Experiment gives CdSiO3 (orthorhombic) a refractive index of 1.739 (at 589 nm, single value). With DFT-PBEsol, we obtain for monoclinic CdSiO$_{3}$ a frequency of the lowest Γ-point optical mode (negative values denote imaginary frequencies) of 39.62 cm-1, an average ε$_{∞}$ of 3.418 and an orientationally averaged refractive index in the long-wavelength limit of 1.849.

With SevenNet-l3i5 (machine-learned potential), we obtain for TiInF6 (space group R-3m) a frequency of the lowest Γ-point optical mode (negative values denote imaginary frequencies) of -99.76 cm-1.

With PET-OMat-S (machine-learned potential), we obtain for MoMn3B4 (space group Pm) a frequency of the lowest Γ-point optical mode (negative values denote imaginary frequencies) of 202.2 cm-1.

Calculations on tetragonal Np (space group P4/nmm) (+3.6% isotropic strain within the (001) plane) with SOGGA11 yield a frequency of the lowest Γ-point optical mode (negative values denote imaginary frequencies) of 31.97 cm-1.